Calculated properties

compound  symmetry  system  functional  remark  result  lab value
Ba2SrTi3O9  Cm  Fe substituting for Ti (site 3 of 3), 1 in 6  GGA-PBE  -  net spin moment of the cell 3.998 μB; largest spin moment on one atom 3.057 μB  -
SnGeSeTe  R3m, no. 160  (11-20) face, 4.2 Å film  GGA-PBEsol  -  electron affinity 3.92 eV  -
Al₃Cu₂  P-3m1, no. 164  (0001) face, 5.1 Å film  GGA-PBE  -  surface energy 1.10 J/m²  -
B2 cesium bromide  -  (110) face, 15.0 Å film  SCAN  -  ionization energy 5.47 eV  CsBr (Pm-3m): ionisation energy = 7.29 eV (photoelectric threshold)
modified-fluorite ruthenium dioxide  -  (110) face, 6.8 Å film  GGA-PBE  -  density of states within about 0.2 eV of the Fermi level 0.615 states/eV per atom  -
ZnMgTe₂  R3m, no. 160  (11-20) face, 4.4 Å film  HSEsol  -  calculated smallest direct gap 3.406 eV  -
Bi₃SbTe₆  Pm, no. 6  two-dimensional (2D) nanosheet, 2 layers  PBE+D3(BJ)  -  mean distance to the nearest neighbour 3.056 Å; height between the outermost atoms 17.65 Å; mean spacing of the layers 10.12 Å  -
CdBaPF  P4/nmm, no. 129  (100) face, 6.6 Å film  GGA-PBE  -  surface energy 0.63 J/m²  -
B₂NP  P3m1, no. 156  (11-20) face, 7.2 Å film  HSE  -  calculated band gap 1.83 eV  -
SnGe  P6₃/mmc, no. 194  -  r2SCAN+SOC  -  density of states within about 0.2 eV of the Fermi level 0.483 states/eV per atom; mean Fermi velocity 11.19 10⁵ m/s  -
Co₄Fe  I4/mmm, no. 139  -  GGA-PBE  -  magnetic moment 1.82 μB per atom  Fe0.2Co0.8 (alloy): saturation moment per atom = 1.95 μB
Ni  Fm-3m  neutral N interstitial, 27-atom cell  GGA-PBE  -  largest shift of a host atom 0.074 Å  -
WTaN₂  P-6m2, no. 187  (11-20) face, 5.8 Å film  r²SCAN  -  density of states within about 0.2 eV of the Fermi level 0.506 states/eV per atom  -
LaSi2TaO8  I-4m2  -  GGA-PBE  -  calculated widest gap near the Fermi level 3.087 eV; calculated gap between filled and empty levels 3.087 eV  -
1T-hafnium diselenide  P-3m1, no. 164  -  PBE+D3(BJ)  -  lattice constant a 3.715 Å; lattice constant c 6.079 Å; density 7.688 g/cm³; mean distance to the nearest neighbour 2.666 Å; mean distance from Hf to its 6 nearest neighbours 2.666 Å  a = 3.75 Å (hexagonal), density = 7.46 g/cm³
C54 titanium disilicide  Fddd, no. 70  (010) face, 10.2 Å film  optB86b-vdW  doubtful: it includes the strain energy of another functional's geometry  surface energy 2.20 J/m²  -
BiAlAg₆  Pmm2, no. 25  Mg dopant on an Al site (Mg_Al), 1 in 4  MACE-MPA-0 (machine-learned potential)  -  substitution energy -0.51 eV  -
Al₅GaN₆  Cm, no. 8  neutral N vacancy (V_N) (site 6 of 6), 36-atom cell  GGA-PBE  -  net spin moment of the cell 0.999 μB; largest spin moment on one atom 0.178 μB  -
FeCoB2  P21/m  -  GGA-PBE  -  density of states within about 0.2 eV of the Fermi level 0.646 states/eV per atom; spin polarisation near the Fermi level -67.16 %; largest spin moment on one atom 1.052 μB  -
TiZr₂HfN₄  Pmm2, no. 25  -  r²SCAN  -  lattice constant a 3.175 Å; lattice constant b 4.501 Å; lattice constant c 6.358 Å  -
corundum-type indium oxide  -  (0001) face, 4.9 Å film  HSE06@PBE  -  calculated band gap 2.60 eV  bulk In2O3 (corundum (α), R-3c): optical gap = 3.7 eV
Sn2Ge2SeTe3  Cm  -  LAK  doubtful  electron effective mass 0.22 electron masses  -
MoWS₄  Pmma, no. 51  two-dimensional (2D) nanosheet, 1 layer  PBE+D3(BJ)  -  formation energy -0.88 eV per atom  -
GaAl₃P₄  Cm, no. 8  (010) face, 5.8 Å film  GGA-PBEsol  -  electron affinity 4.59 eV  -
Sn₄S₅Te₃  Cm, no. 8  neutral S vacancy (V_S) (site 2 of 4), 24-atom cell  GGA-PBE  -  density of states within about 0.4 eV of the Fermi level 0.259 states/eV per atom  -
α-boron  R-3m, no. 166  (0001) face, 4.2 Å film  PET-OMAD-S (machine-learned potential)  -  surface energy 3.44 J/m²  -
SnGeSi2O8  P1  -  RPBE  -  electron effective mass 0.61 electron masses  -
FeSi-type OsSi  P213  neutral Si-on-Os antisite, 32-atom cell, Os-rich  r²SCAN  doubtful: it includes the strain energy of another functional's geometry  formation energy 3.46 eV  -
Mo₂W₂Se₇Te  Pm, no. 6  -  MACE-MPA-0+D3(BJ) (machine-learned potential)  -  volume 21.0 Å³ per atom  -
SiGe  Pmna, no. 53  neutral Si-on-Ge antisite defect (Si_Ge), under -3% of biaxial strain in the (001) plane, 32-atom cell  GGA-PBEsol  -  mean outward shift of the defect site's first shell of neighbours -0.040 Å; largest shift of a host atom 0.042 Å  -
AlGaB₂N₄  Cm, no. 8  (010) face, 7.1 Å film  GGA-PBEsol  -  ionization energy 5.31 eV  -
TaNbCN  P3m1  Zr substituting for Nb, 25% Zr  r²SCAN  -  lattice constant a 3.053 Å; lattice constant c 5.488 Å; mean distance from the doped site to its 6 nearest neighbours 2.272 Å; change in volume per atom 1.728 %  -